Formula	Case	Method	Remark	Core-electron binding energy shift ΔCEBE of Ga 2p from the Ga mean in the defect-free film [eV]
melt-quenched amorphous InGaZnO$_4$ (quench rate 3 K/ps)	Ga atom (with a share of the trapped electrons; neighbours O at 1.93, 2.03, 2.03 and 2.07 Å; nearest metal Ga at 2.60 Å; 1.21 Å from the defect) at an O vacancy holding one H (charge -1; as H on metal; the missing O was bonded to 1 In, 1 Ga and 2 Zn; nearest metals Ga at 1.2 Å, Ga at 1.7 Å, Ga at 2.8 Å, Zn at 3.0 Å and In at 3.3 Å)	LAK ΔSCF on r2SCAN geometries	not checked against measurements; a learned potential made the glass; it may ionize in a larger cell; metals trap two of the electrons, and in HSE06 such forms are almost never as stable as charge +1; without the cell's charged background, about 0.2 eV higher per unit of positive charge	-0.49